- SiI₃* dissociation into SiI₂* and I* on the Si-terminated C49-TiSi₂(021) surface (a < c < b): rev-vdW-DF2 (remark: the surface itself rearranges; DFT didn't follow the whole path; the saddle is mainly another motion than the bond's breaking) breaking I-Si bond distance at the TS 2.61 angstrom, magnitude of the imaginary frequency at the transition state in the rigid-slab approximation 15 cm-1, q_ads(TS), net Bader charge -0.61 e, zero-point energy contribution to the forward activation barrier 0.00 eV